Simulation summary

1. amorphous Si3N4 with surface densities of 4.3 NH2 and 4.3 NH per nm², reaction [C2H3O2]* + Hf(NMe2)4 → NMe2* + [C2H3O2]Hf(NMe2)3 (Hf(NMe2)4 = tetrakis(dimethylamido)hafnium) at a full inhibitor layer of acetic acid (bound by AcOH + NH2* → C2H3O2* + NH3; 4.3 per nm²), less one molecule per cell,, 1.16 nm² periodic slab model: ωB97M-V//r2SCAN+rVV10 (remark: not checked against measurements; from a constrained structure, not a true saddle; its edge-sharing tetrahedra may be unusually reactive; one patch of a glass that a learned potential made; the slab has a lower form) apparent activation energy relative to the separated reactants 0.00 eV, ΔE‡ (from the adsorbed state) 1.24 eV
2. clean Ru(0001), reaction Hf(NMe2)4 → C8H23HfN4* + H* (by C-H scission; Hf(NMe2)4 = tetrakis(dimethylamido)hafnium) at a full inhibitor layer of diethyl sulfide (bound by Et2S → C2H5S* + C2H5*; 2.5 per nm²), less one molecule per cell,, 1.57 nm² periodic slab model: r2SCAN+rVV10 (remark: not checked against measurements; the inhibitors move aside, over an unknown barrier) apparent activation energy relative to the separated reactants -0.50 eV, ΔE‡ (from the adsorbed state) 0.77 eV, shift of the transition-state energy by the inhibitor, inhibited less uninhibited surface, each at its best site 3.07 eV
3. amorphous SiO2 with 4.1 OH/nm², reaction O-H* + Ru(EtCp)2 → O-Ru(EtCp)* + EtCpH (Ru(EtCp)2 = bis(ethylcyclopentadienyl)ruthenium) at a full inhibitor layer of pivalic acid (bound by tBuCOOH + OH* → C5H9O2* + H2O; 2.8 per nm²), 1.45 nm² periodic slab model: optB88-vdW//r2SCAN+rVV10 (remark: not checked against measurements; one patch of a glass that a learned potential made; the slab has a lower form) apparent activation energy relative to the separated reactants 2.19 eV, ΔE‡ (from the adsorbed state) 3.14 eV, final-state energy with products adsorbed, relative to reactants at infinite separation 1.44 eV, ΔE, separated reactants → separated products 1.64 eV
4. amorphous HfO2 with 6.7 OH/nm², reaction O-H* + Hf(OtBu)4 → O-Hf(OtBu)3* + tBuOH (Hf(OtBu)4 = tetrakis(tert-butoxo)hafnium) at a full inhibitor layer of bis(dimethylamino)dimethylsilane (bound by SiMe2(NMe2)2 + H* → SiC4H12N* + C2H7N; 1.7 per nm²), 1.19 nm² periodic slab model: optB88-vdW//r2SCAN+rVV10 (remark: not checked against measurements; a higher saddle may lie on the way; a surface atom is drawn up, over an unknown barrier; an unconfirmed saddle; one patch of a glass that a learned potential made) apparent activation energy relative to the separated reactants 0.06 eV, shift of the transition-state energy by the inhibitor, inhibited less uninhibited surface, each at its best site 2.11 eV
5. amorphous Al2O3 with 7.2 OH/nm², reaction O-H* + Si3H8 → O-SiH2(SiH3)* + SiH4, 1.11 nm² periodic slab model: optB88-vdW//r2SCAN+rVV10 (remark: r2SCAN+rVV10 missed its lab check on barriers; a higher saddle may lie on the way; one patch of a glass that a learned potential made; other bonds change too; the slab has a lower form) apparent activation energy relative to the separated reactants 0.19 eV
6. TiN (100), bare, reaction MoCl5 → MoCl5* (between the inhibitors) at a full inhibitor layer of 1-hexyne (bound by BuCCH → C6H9* + ½ H2; 5.6 per nm²), 1.78 nm² periodic slab model: optB88-vdW//r2SCAN+rVV10 (remark: not checked against measurements; the inhibitors move aside, over an unknown barrier; the top may be a constrained point on the way into the layer) apparent activation energy relative to the separated reactants -0.10 eV
7. clean W(110), reaction HfCl4 → HfCl3* + Cl* at a full inhibitor layer of (dimethylamino)dimethyl(octyl)silane (bound by SiMe2(nOct)(NMe2) → SiC11H26N* + CH3*; 1.3 per nm²), less one molecule per cell,, 1.48 nm² periodic slab model: optB88-vdW//r2SCAN+rVV10 (remark: not checked against measurements) apparent activation energy relative to the separated reactants -2.28 eV, ΔE‡ (from the adsorbed state) -0.02 eV, shift of the transition-state energy by the inhibitor, inhibited less uninhibited surface, each at its best site 0.16 eV, final-state energy with products adsorbed, relative to reactants at infinite separation -2.51 eV